crystal, space group, case, functional, remark, electron effective mass [m0], lab value
InSc2F9, Cmmm, -, GGA-PBE, -, 1.11, -
α-Hg2MoO4, C2/c, +0.8% uniaxial strain along [001], DFT-LDA, -, 0.56, -
InGa3AlN5, Cm, -, GGA-PBE, -, 0.14, -
SrPbTi2O6, "Pmm2, no. 25", [001]–[100] shear strain: +3%, GGA-PBEsol, doubtful, 0.70, -
Pb2TiSnO6, Pmm2, "+1.5% biaxial strain in the (010) plane, other dimensions held", GGA-PBE, -, 0.63, -
AlB3N4, Imm2, at 2 GPa, GFN1-xTB (tight binding), -, 0.84, -
8H-SiC, -, -1.5% [11-20] uniaxial strain, r2SCAN meta-GGA, -, 0.38, unstrained SiC (phase not stated): electron mass 0.6 m_e
Sc3Al2N5, C2/m, -3% biaxial strain in the (100) plane, GGA-PBEsol, doubtful: the gap is so narrow that the bands may be inverted, 0.27, -